DFT results

| formula | space group | system | functional | remark | activation energy for diffusion with a frozen-in vacancy concentration [eV] |
|---|---|---|---|---|---|
| Ti5Si3 (pentatitanium trisilicide) | P63/mcm | yttrium diffusing by the vacancy mechanism, on Ti's site, paired with a vacancy of Ti | PBEsol on r²SCAN geometries | the same calculation in r2SCAN missed its lab check; an upper bound | 2.74 |